How well do first-principles methods describe Mg5(BO3)3F (Pnma)?

Density. Calculations give 3.12 g/cm³ with r2SCAN meta-GGA. Experiment gives 3.1 g/cm³ (calculated from X-ray cell, X-ray diffraction).